r2SCAN meta-GGA gives tetragonal Cu$_{2}$AgMg [P4/mmm] a DOS within ~0.2 eV of E$_{F}$ of 0.292 states/eV per atom, an average band velocity magnitude at E$_{F}$ of 11.15 10⁵ m/s, a ħω_p (directional average) of 8.825 eV, a Drude plasma frequency for light polarized in the basal plane of 8.927 eV, a free-carrier plasma energy in the c direction of 8.618 eV and an orientationally averaged ρλ figure of merit of 7.808 10⁻¹⁶ Ω m².